Simulation summary

formula & system & theory & remark & harmonic wavenumber [cm-1] \\
\hline
otherwise H-covered Si(001)-2×1 & band of the symmetric Si-H stretch of SiH3 bonded to Ge (one mode per cell) at the reacting site after the step SiH4(g) → SiH3* + H* (at the two atoms of one dimer (bare Ge and bare Ge)), 2.4 nm² cell & DFT-PBEsol & the product may have lower forms & 2130 \\